Compound & Space group & Method & Mean density of states in a window of roughly ±0.4 eV centred on EF [states/eV per atom] \\
\hline
NaLaCu10 & P6/mmm & optB88-vdW & 0.405 \\